{"formula": "Ag₃TaS₄", "sg": "P4̄3m", "xc": "r2SCAN+rVV10 and r2SCAN", "C11 [GPa]": 56.6, "C12 [GPa]": 10.7, "C44 [GPa]": 5.9}
{"formula": "LiBa2ReN4", "sg": "P21/m", "xc": "HSE", "optical permittivity ε_opt": 4.74, "refractive index": 2.18, "linear birefringence": 0.025, "below-gap reflectance": 0.137, "high-frequency polarizability α∞ [Å³ per formula unit]": 18.3}